## hydroxylated monoclinic ZrO$_2$ ($\bar{1}$11) facet with 4.5 μ-OH groups per nm², surface Zr atom (bonded to 6 O and H; 1.6 Å below the adsorbate-free surface's top heavy atom; one of 2 alike) beside intact adsorbed SiH4, adsorbed at an areal density of 0.75/nm²
r2SCAN+rVV10 results
remark: a bond of the surface opens
minimum bond distance r$_{min}$(Zr–O): 2.03 Å
distance from Zr to its farthest bonded O neighbor: 2.29 Å
Zr-H bond distance: 2.22 Å

## the reaction Ru(PF3)5* → Ru(PF3)4* + PF3* on Ru(0001) precovered with 5.0 O per nm², 1.59 nm² cell
rev-vdW-DF2 results
remark: this method missed its lab check on clean surfaces' barriers; the barrier may be too high, as the path starts above the reactants' lowest state; further bonds break past the saddle
activation barrier relative to the adsorbed reactant: 1.58 eV
apparent activation barrier, referenced to the gas-phase reactant: 0.92 eV

## amorphous oxide with a metal composition of In:Ga:Zn = 1:3:6, O atom (bonded to 4 Zn; to 5 Zn without the defect; 2.79 Å from the defect) at an O vacancy (charge +2; the missing O was bonded to 1 Ga and 3 Zn; nearest metals Zn at 2.0 Å, Zn at 2.1 Å, Zn at 2.1 Å, Ga at 2.5 Å and Zn at 3.2 Å)
r²SCAN results
remark: such values missed their lab check; a learned potential made the glass
¹⁷O quadrupolar coupling constant C_Q: 3.33 MHz
electric field gradient asymmetry parameter: 0.81

## rutile-phase TiO$_2$ containing 1 Zn and 2 Ta in place of Ti atoms per 16 formula units, energetically most favorable arrangement found, stress-free monoclinic cell (Cm), referred to ideal rutile axes with a ≤ b
LDA results
remark: the same calculation in r2SCAN+rVV10 missed its lab check; the rutile cell can't hold a distortion that may lower it; functionals disagree on how polar it is; the cell is polar, so this may be a frozen ferroelectric's response; undoped rutile TiO2 comes out much too soft
soft-mode frequency ω$_s$ in the a direction: 60 1/cm
soft-mode frequency (E ∥ b): 60 1/cm
c-axis soft-mode frequency: 45 1/cm
a-axis soft-mode contribution normalized to the a-axis ionic dielectric constant: 0.13
relative weight of the soft mode in the phonon part of the permittivity (E ∥ b): 0.13
ratio of the soft-mode dielectric strength to the ionic permittivity along c: 0.71

## hydroxylated monoclinic HfO$_2$($\bar{1}$11), with 2.3 terminal OH and 2.3 bridging OH per nm², reaction O-H* + Si3H8 → O-SiH2(SiH3)* + SiH4 (first ligand exchange), 1.31 nm² supercell
HSE06-D3(BJ)//r2SCAN+rVV10 results
remark: r2SCAN+rVV10 missed its lab check on barriers
activation energy E$_a$ measured from the adsorbed state: 0.87 eV
saddle-point energy relative to the reactant asymptote: -0.18 eV
transition-state energy relative to the adsorbed products: 1.77 eV
overall energy barrier including desorption (largest rise from any state to a subsequent one): 0.87 eV

## rhombohedral Bi$_3$SbTe$_6$ (space group R$\bar{3}$m), substitutional C on the Te site, ordered alloy, Wyckoff position 6c coordinated by 3 Bi atoms at 3.07 Å on average
r2SCAN+rVV10 results
remark: a lower state may be missing; the spin is unsure; this charge state isn't settled
C site-projected magnetic moment inside the PAW augmentation sphere, defect charge -1: 0.40 Bohr magnetons

## Ag at the Σ3 (112) symmetric tilt boundary with a [1$\bar{1}$0] tilt axis in fcc rhodium, substitutional at Rh site, 5.65 solute atoms/nm²
PBEsol + Landauer transport results
remark: the same calculation in r2SCAN missed its lab check on pure metals' clean boundaries; the solute changed the boundary's structure; may not be converged
solute-induced increase in specific grain boundary resistance: 0.163 fΩ m²
specific resistance: 0.548 fΩ m²
mean electron reflection probability: 55.7 %
Landauer G/A: 1.016 ×10¹⁵ S/m²

## rhombohedral BaTiO3 (space group R3m), Pd on Ba's site
DD-RSH-CAM results
remark: less sure for a partly filled d or f shell
(2+/+) CTL above the VBM: 1.27 eV
(2+/+) CTL below the CBM: 3.92 eV
(+/0) CTL above the VBM: 1.68 eV
(+/0) CTL below the CBM: 3.51 eV
(0/−) CTL above the VBM: 3.04 eV
(0/−) CTL below the CBM: 2.15 eV

## amorphous oxide with a metal composition of In:Ga:Zn = 5:1:6, O atom (of a hydroxyl; neighbours Ga at 1.96 Å (which has 5 O), In at 2.18 Å (6 O), Zn at 2.33 Å (5 O); H at 0.974 Å; 0.97 Å from the defect) at interstitial H (charge -1; as a hydroxyl; nearest metals Zn at 2.4 Å, Zn at 2.4 Å, Zn at 2.4 Å, Ga at 2.6 Å and In at 2.7 Å)
r²SCAN results
remark: such values missed their lab check; a learned potential made the glass; it may ionize in a larger cell; metals trap two of the electrons, and in HSE06 such forms are almost never as stable as charge +1; includes a lasting rearrangement of the glass
¹⁷O quadrupolar coupling constant C_Q: -6.32 MHz
electric field gradient asymmetry parameter: 0.61

## elementary step Ti(CH$_3$)Cl$_3$(ads) + Al(ads) → Ti(CH$_3$)Cl$_2$(ads) + AlCl(ads) on Al-terminated Al$_3$Ti(110) at a precoverage of 17.1 Al nm⁻², surface cell area 1.4 nm²
rev-vdW-DF2 results
remark: the surface itself rearranges; the program warned about an electronic state; the barrier may be too low, as DFT didn't follow the whole path; DFT didn't follow the whole path
d(Ti–Cl) at the transition state for the bond being cleaved: 2.34 Å
chlorine-aluminum distance in the activated complex (bond being formed): 2.46 Å
imaginary frequency of the transition state (magnitude, rigid slab): 35 1/cm
net adsorbate charge at the transition state from Bader analysis: -0.28 e
zero-point energy correction to the forward activation energy: -0.02 eV

## orthorhombic Mo$_2$C (molybdenum carbide) (space group Pbcn), vacancy-assisted Rh migration, on the Mo site, paired with a V_Mo, axes a < c < b, rich limits from the pure elements or spontaneous vacancy formation, competing phases ignored
r²SCAN results
remark: this method missed its lab check; diffusion in real samples may be far faster
E$_a$ for diffusion, equilibrium c$_v$, Mo-rich: 4.85 eV
E$_a$ for diffusion, equilibrium c$_v$, C-rich: 4.60 eV

## reaction dmap* → CH3N(CH3)CH2C(CH3)O* + H* on Al/Ni-terminated NiAl(110) precovered with 2.4 dmap per nm², 1.64 nm² cell, dmap: 1-dimethylamino-2-propoxide
RPBE//rev-vdW-DF2 results
remark: the layer rearranges into a lower form than its reference; the layer has a lower arrangement that the search missed; the layer rearranges into a higher form than its reference, and a lower one may exist
reverse activation barrier from the separately adsorbed products: 1.40 eV

## interstitial O near the interface of orthorhombic Hf0.5Zr0.5O2(100) on amorphous Al2O3, 4.7 Å into the orthorhombic Hf0.5Zr0.5O2 from interface 2, bonded to 1 Hf + 2 Zr at charge 0, bonded to 2 Hf + 2 Zr at charge -2
HISS results
remark: one site in one model; the defect moves or rebonds away from this site; its depth differs with its charge; the same calculation in HSE06 missed its lab check
Hubbard U of the defect level, U_eff, with q = -1 as the middle charge state: -1.22 eV

## unsupported 6-cation-layer (001) slab cleaved from ferroelectric o-ZrO$_2$ (Pca21), P along [001], 1×2 supercell, 2 each of OH⁻ on the (+) polar surface and H⁺ on the (−) polar surface, Zr-site doping with 1 Ba plus 1 O vacancy per 53 Å² supercell, Ba in cation layer 1 counted from the (−) surface
LDA on r2SCAN+rVV10 geometries results
remark: not checked against measurements; includes a lasting rearrangement of the host
Ba solution energy with rock-salt BaO as the Ba source and monoclinic ZrO$_2$ as the sink: -2.153 eV per Ba

## SrTiO$_3$ (perovskite, 8 f.u. cell, 4 Ba in place of Sr), one quasi-random cell, (110) film at 0% biaxial strain, space group Cc, pseudocubic axes a ≤ b, single domain at 0 K and fixed strain
LDA results
remark: the same calculation in r2SCAN+rVV10 missed its lab check; for one orientation of the dopants; seems to include a switch that may be irreversible; the cell is polar, so this may be a frozen ferroelectric's response; omits the quantum motion that keeps real SrTiO3 non-polar
relative permittivity normal to the film between −1 and +1 MV/cm: 293
P$_{ind}$ normal to the film (E = 1 MV/cm, stiffer sense): 9.48 μC cm⁻²
stored energy density at an out-of-plane field of 1 MV/cm in the stiffer direction: 4.08 J/cm³

## fluorinated wurtzite ZnO(10-10), with 11.9 F per nm², etch step HBr(g) → Br (on 2 Zn) + H (on 1 O), with the surface's O-Zn formed, and F-Zn and O-Zn parted (HBr splitting its H-Br bond, starting over Zn and O), 1.34 nm² cell
r2SCAN+rVV10 results
remark: not checked against measurements; other bonds change too; the surface is metastable, as it has a lower form
ΔE$_{min}$ of the same dissociation, separated reactants → lowest product found, any bonding: -1.73 eV

## cyclo[CCCHCH(O)CH]* → CHCCCHCHO* on Ir(100)
optB88-vdW//rev-vdW-DF2 results
remark: the same calculation in rev-vdW-DF2 missed its lab check
activation barrier relative to the adsorbed reactant: 1.01 eV

## SiC (space group P63mc), wurtzite structure, in shear on (10-10) along [-12-10], other stresses relaxed
r²SCAN results
remark: not checked against measurements
shear strain (engineering) at peak stress: 28 %

## H-covered Si(110) with one adatom bound to each topmost Si, etch step (*Si)Si(OH)3 + H2O(g) + H2O(g) → *SiH + H2O(g) + Si(OH)4(g) (H2O breaking the last Si-Si back bond, with a second H2O as the proton's relay; once the site has reacted with 2 H2O), 1.25 nm² surface cell
HSE06-D3(BJ)//r2SCAN+rVV10 with a CCSD(T) cluster correction results
remark: r2SCAN+rVV10 missed its lab check on barriers; a lower path may exist; in some methods the barrier is that of a needless saddle; may include the relief of strain in an etched pit; the relay never takes the proton
activation energy E$_a$ of the reverse reaction from an intermediate: 3.73 eV

## corundum (Al$_2$O$_3$), defect pair of substitutional Hf on the Al site and substitutional La on the Al site, charge +2, spin 1/2, about C1 symmetry, nucleus: Al with 6 O at 1.78 to 2.03 Å, 1.97 Å from the atom with the most spin
HSE results
remark: the isotropic part lacks core polarization
²⁷Al principal hyperfine constant A$_{ii}$ (smallest in magnitude): -12.3 MHz
principal ²⁷Al hyperfine coupling of second-largest magnitude: -13.8 MHz
largest-magnitude principal component of A(²⁷Al): -14.6 MHz

## HfH(NH$_2$)Cl* → HfH(NH$_2$)* + Cl* on Hf/N-terminated HfN(100)
rev-vdW-DF2 results
d(Hf–Cl) at the transition state for the bond being cleaved: 3.47 Å
imaginary frequency of the transition state (magnitude, rigid slab): 63 1/cm
net adsorbate charge at the transition state from Bader analysis: -0.87 e
zero-point energy correction to the forward activation energy: -0.02 eV

## gaseous SnCl2(OH), name: dichloro(hydroxo)tin
G0W0@ωB97X-D3(BJ)//ωB97X-D3(BJ) results
remark: not checked against measurements
ionization energy of occupied level 13, counted from the highest, degenerate levels grouped: 15.8 eV
ionization energy of occupied level 14, counted from the highest, degenerate levels grouped: 17.6 eV
ionization energy of occupied level 15, counted from the highest, degenerate levels grouped: 17.8 eV
ionization energy of occupied level 16, counted from the highest, degenerate levels grouped: 25.0 eV
ionization energy of occupied level 17, counted from the highest, degenerate levels grouped: 25.3 eV
ionization energy of occupied level 18, counted from the highest, degenerate levels grouped: 30.8 eV

## β-Si$_3$N$_4$(0001) with 6.0 × 10¹⁴ F/cm² and 6.0 × 10¹⁴ NH/cm², after taking up 1.3 × 10¹⁴ HF/cm², removal of one surface atom as NH3(g), 1.50 nm² surface cell
r2SCAN+rVV10 results
remark: not checked against measurements; a rebuilt layer, which a real surface needn't reach; an upper bound
lowest-energy removal cost among the sites examined, any ligands taken off the surface: 3.88 eV

## MgO (space group Fm-3m), B on Mg's site next to B on Mg's site, charge -1, spin 1/2, about C2v symmetry, nucleus: Mg with 6 O at 2.05 to 2.20 Å, 2.7 Å from the atom with the most spin, mean of 4 alike
DD-PBE0 on HSE06 geometries results
magnesium-25 quadrupole coupling constant eQV_zz/h: 4.56 MHz
N↑ − N↓ in the atom's Voronoi cell: 0.002 electrons

## diffusion of the interstitial O along the metastable form of the Σ5 (310)[001] symmetric tilt grain boundary in θ-CuAl2
r²SCAN results
remark: not checked against measurements; metastable, as the host can rebuild around the defect
ΔE$_{seg}$ (reference: same defect in bulk CuAl$_2$, negative = segregation favored): -0.32 eV

## OH-terminated amorphous InGaZnO$_4$ (6.9 OH nm⁻²), band of the O-H stretch of weakly hydrogen-bonded OH bonded to two Zn (one mode per cell) at the reacting site after the step O-AlCl2* + H2O → O-AlCl(OH)* + HCl (earlier: AlCl3 monomer binds at O-H and loses Cl as HCl), cell area 1.2 nm²
r2SCAN+rVV10 results
remark: one small patch, and a learned potential made the glass; noisy force constants; the product may have lower forms
bond-parallel Cartesian force constant k$_∥$ between the two bonded atoms: 47.9 eV/Å²

## α-cristobalite SiO$_2$(101) with a surface NH$_2$ density of 4.9 nm⁻², etch step (*O)2Si(OH)2 + H2O(g) → (*O)Si(OH)3 + *OH (H2O breaking the Si-O back bond; once the site has reacted with 1 H2O), 1.63 nm² surface cell
r2SCAN+rVV10 results
remark: the surface is metastable, as it has a lower form
Si-O distance at the transition state (a bond that the reaction forms): 1.81 Å
O-H distance at the transition state (a bond that the reaction forms): 1.09 Å
oxygen–hydrogen separation in the transition state for the bond that breaks: 1.35 Å
silicon–oxygen separation in the transition state for the bond that breaks: 1.93 Å
ν$_{imag}$(TS) (lower bound): 471 1/cm

## the aqueous cleavage of the Si-C bond of Si(OH)3-CH3 (a cluster model of a low-k organosilicate) by F⁻, 6 further explicit waters, etchant at 1 mol/L, associative path
r2SCAN-D4/SMD//B3LYP-D4 results
remark: this method missed its lab check
maximum Gibbs energy rise from the reactants or any minimum to a later transition state at 25 °C: 140.2 kJ mol⁻¹
log10 of the Eyring rate constant per bond (s⁻¹) at 25 °C and 1 M etchant: -11.8

## bare W(110) surface, surface W atom (bonded to 10 W, and to C and Zn of the adsorbate; 0.2 Å above the adsorbate-free surface's top heavy atom) beside intact adsorbed ZnEt2, adsorbed at an areal density of 0.88/nm²
PBEsol ΔSCF on r2SCAN+rVV10 geometries results
remark: its lab check passed, but had no case like this; at best metastable, as a reacted form is lower
binding energy of the W 4f7/2 photoemission line (zero at the Fermi level, calibrated using one measured line): 31.21 eV
W 4f7/2 binding energy shift relative to the substrate peak: -0.19 eV

## amorphous In-Ga-Zn oxide (In:Ga:Zn = 1:1:4), O atom (bonded to 1 In, 1 Ga and 1 Zn; 2.76 Å from the defect) at interstitial H (charge +1; as a hydroxyl; nearest metals Zn at 2.4 Å, Ga at 2.4 Å, Zn at 2.6 Å, In at 2.7 Å and Ga at 3.3 Å)
r²SCAN results
remark: such values missed their lab check; a learned potential made the glass; includes a lasting rearrangement of the glass
¹⁷O quadrupolar coupling constant C_Q: 5.50 MHz
electric field gradient asymmetry parameter: 0.31

## H-substituted hexagonal MoSi$_2$(10$\bar{1}$1) (one Mo site, 1.2 Å below the Si-terminated surface), vacancy formation included, H at the side of the vacancy
r2SCAN+rVV10 on rescaled rev-vdW-DF2 geometries results
remark: the same calculation in rev-vdW-DF2 missed its lab check on pure metals; metastable, as the impurity lies lower away from the site
substitution energy of H for Mo, H from gaseous ½ H$_2$, Mo returned to solid Mo: 2.38 eV
solute segregation energy (zero at the corresponding site 4.6 Å deep, negative where this site is more stable): -1.34 eV

## trigonal Pd$_2$Al$_3$ intermetallic (space group P$\bar{3}$m1), freestanding NW (wire axis ∥ [0001], D = 0.97 nm), 24 atoms per unit cell, composition Al$_{14}$Pd$_{10}$
PBEsol on rescaled r2SCAN geometries results
g(E$_F$), electronic density of states per atom at the Fermi level: 0.452 states/(eV atom)